DFT results

* amorphous Si3N4 with 4.3 NH2 and 4.3 NH per nm², TiCl4 adsorbed on a full inhibitor layer of acetic acid (bound by AcOH + NH2* → C2H3O2* + NH3; 4.3 per nm²), 1.16 nm² cell: transition-state theory on HSE06-D3(BJ)//r²SCAN+rVV10 (remark: not checked against measurements; one patch of a glass that a learned potential made; the slab has a lower form; with estimated vibrations) activation energy of non-dissociative desorption at 250 °C (Arrhenius) 1.18 eV, lg(k_des/s⁻¹), molecular desorption, T = 150 °C 3.6, lg(k_des/s⁻¹), molecular desorption, T = 250 °C 6.3, lg(k_des/s⁻¹), molecular desorption, T = 350 °C 8.1
* amorphous HfO2 with 6.7 OH per nm², MoO2Br2 adsorbed, 1.19 nm² cell: transition-state theory on HSE06-D3(BJ)//r²SCAN+rVV10 (remark: not checked against measurements; one patch of a glass that a learned potential made) activation energy of non-dissociative desorption at 250 °C (Arrhenius) 1.94 eV, lg(k_des/s⁻¹), molecular desorption, T = 150 °C -4.8, lg(k_des/s⁻¹), molecular desorption, T = 250 °C -0.3, lg(k_des/s⁻¹), molecular desorption, T = 350 °C 2.7, lg(k_des/s⁻¹), molecular desorption, T = 450 °C 4.8
* noncrystalline SiO2 with a surface Si-CH3 concentration of 4.1 per nm², (cyclopentadienyl)tris(dimethylamido)hafnium adsorbed, 1.45 nm² of surface per supercell: transition-state theory on ωB97M-V//r²SCAN+rVV10 (remark: not checked against measurements; one patch of a glass that a learned potential made; the slab may have a lower form) activation energy of non-dissociative desorption at 250 °C (Arrhenius) 0.74 eV, lg(k_des/s⁻¹), molecular desorption, T = 150 °C 9.9, lg(k_des/s⁻¹), molecular desorption, T = 250 °C 11.6, lg(k_des/s⁻¹), molecular desorption, T = 350 °C 12.7
* bare Cu(111), (cyclopentadienyl)tris(dimethylamido)hafnium adsorbed on a full inhibitor layer of ethanol (bound by EtOH → C2H5O* + ½ H2; 4.7 per nm²), less one molecule per cell,, 1.48 nm² cell: transition-state theory on r²SCAN+rVV10 (remark: not checked against measurements; the inhibitors move aside, over an unknown barrier; with estimated vibrations) activation energy of non-dissociative desorption at 250 °C (Arrhenius) 0.77 eV, log10 of the prefactor of molecular desorption in s⁻¹ at 250 °C 19.1, lg(k_des/s⁻¹), molecular desorption, T = 150 °C 9.9, lg(k_des/s⁻¹), molecular desorption, T = 250 °C 11.7, lg(k_des/s⁻¹), molecular desorption, T = 350 °C 12.9
* amorphous WO3 with 4.1 OH per nm² (a model of tungsten's native oxide), MoO2Cl2 adsorbed on a full inhibitor layer of ethanol (bound by EtOH + OH* → C2H5O* + H2O; 3.4 per nm²), less one molecule per cell,, 1.46 nm² cell: transition-state theory on optB88-vdW//r²SCAN+rVV10 (remark: not checked against measurements; one patch of a glass that a learned potential made; with estimated vibrations) activation energy of non-dissociative desorption at 400 °C (Arrhenius) 0.73 eV, lg(k_des/s⁻¹), molecular desorption, T = 250 °C 10.8, lg(k_des/s⁻¹), molecular desorption, T = 400 °C 12.4
* amorphous Al2O3 with 7.2×10¹⁴ OH/cm², bis(ethylcyclopentadienyl)ruthenium adsorbed on a full inhibitor layer of ethanol (bound by EtOH + OH* → C2H5O* + H2O; 5.4 per nm²), less one molecule per cell,, 1.11 nm² of surface per supercell: transition-state theory on optB88-vdW//r²SCAN+rVV10 (remark: not checked against measurements; one patch of a glass that a learned potential made; the slab has a lower form; with estimated vibrations) activation energy of non-dissociative desorption at 250 °C (Arrhenius) 1.02 eV, lg(k_des/s⁻¹), molecular desorption, T = 150 °C 6.0, lg(k_des/s⁻¹), molecular desorption, T = 250 °C 8.4, lg(k_des/s⁻¹), molecular desorption, T = 350 °C 10.0
* amorphous Ta2O5 with 4.7×10¹⁴ OH/cm², tricarbonyl(1,3-cyclohexadiene)ruthenium adsorbed, 1.27 nm² of surface per supercell: transition-state theory on optB88-vdW//r²SCAN+rVV10 (remark: not checked against measurements; one patch of a glass that a learned potential made; the slab has a lower form) activation energy of non-dissociative desorption at 250 °C (Arrhenius) 1.14 eV, lg(k_des/s⁻¹), molecular desorption, T = 150 °C 4.7, lg(k_des/s⁻¹), molecular desorption, T = 250 °C 7.3, lg(k_des/s⁻¹), molecular desorption, T = 350 °C 9.1, lg(k_des/s⁻¹), molecular desorption, T = 450 °C 10.3
* bare W(110) surface, trichloro(cyclopentadienyl)hafnium adsorbed on a full inhibitor layer of butanethiol (bound by BuSH → C4H9* + S* + ½ H2; 2.7 per nm²), 1.48 nm² of surface per supercell: transition-state theory on r²SCAN+rVV10 (remark: not checked against measurements; with estimated vibrations) activation energy of non-dissociative desorption at 250 °C (Arrhenius) 0.66 eV, log10 of the prefactor of molecular desorption in s⁻¹ at 250 °C 17.8, lg(k_des/s⁻¹), molecular desorption, T = 150 °C 9.9, lg(k_des/s⁻¹), molecular desorption, T = 250 °C 11.4, lg(k_des/s⁻¹), molecular desorption, T = 350 °C 12.4
* amorphous TiO2 (4.1 OH/nm²) after the reaction O-H* + Ru(PhEt)(Et-chd) → O-Ru(PhEt)(Et-chd·H)*, H2 adsorbed, 1.46 nm² of surface per supercell: transition-state theory on HSE06-D3(BJ)//r²SCAN+rVV10 (remark: not checked against measurements; one patch of a glass that a learned potential made; the precursor's own reaction is doubtful) activation energy of non-dissociative desorption at 250 °C (Arrhenius) 0.03 eV, lg(k_des/s⁻¹), molecular desorption, T = 150 °C 12.2, lg(k_des/s⁻¹), molecular desorption, T = 250 °C 12.3, lg(k_des/s⁻¹), molecular desorption, T = 350 °C 12.3, lg(k_des/s⁻¹), molecular desorption, T = 450 °C 12.4
* a-MoO3 surface (4.1 OH nm⁻²) representing the native oxide of molybdenum, methoxo(methyl)bis(methylcyclopentadienyl)hafnium adsorbed, 1.46 nm² of surface per supercell: transition-state theory on r²SCAN+rVV10 (remark: not checked against measurements; a lower, reacted state exists; an electron probably moves on adsorption; one patch of a glass that a learned potential made) activation energy of non-dissociative desorption at 250 °C (Arrhenius) 0.98 eV, log10 of the prefactor of molecular desorption in s⁻¹ at 250 °C 19.2, lg(k_des/s⁻¹), molecular desorption, T = 150 °C 7.4, lg(k_des/s⁻¹), molecular desorption, T = 250 °C 9.7, lg(k_des/s⁻¹), molecular desorption, T = 350 °C 11.2, lg(k_des/s⁻¹), molecular desorption, T = 450 °C 12.2
* bare C54-TiSi2(001), Hf(NO3)4 adsorbed, 1.57 nm² cell: transition-state theory on rev-vdW-DF2//r²SCAN+rVV10 (remark: not checked against measurements; a lower, reacted state exists; a structure isn't fully relaxed; includes a rearrangement of the surface; its electronic state is in doubt; the slab has a lower form) activation energy of non-dissociative desorption at 250 °C (Arrhenius) 3.57 eV, lg(k_des/s⁻¹), molecular desorption, T = 150 °C -23.0, lg(k_des/s⁻¹), molecular desorption, T = 250 °C -14.8, lg(k_des/s⁻¹), molecular desorption, T = 350 °C -9.3, lg(k_des/s⁻¹), molecular desorption, T = 450 °C -5.4
* bare Ru(0001) surface, (cyclopentadienyl)tris(dimethylamido)hafnium adsorbed on a full inhibitor layer of N,N-dimethylaniline (bound by PhNMe2 → C8H10N* + ½ H2; 1.9 per nm²), less one molecule per cell,, 1.57 nm² of surface per supercell: transition-state theory on rev-vdW-DF2//r²SCAN+rVV10 (remark: not checked against measurements; with estimated vibrations) activation energy of non-dissociative desorption at 250 °C (Arrhenius) 1.01 eV, lg(k_des/s⁻¹), molecular desorption, T = 150 °C 7.0, lg(k_des/s⁻¹), molecular desorption, T = 250 °C 9.4, lg(k_des/s⁻¹), molecular desorption, T = 350 °C 10.9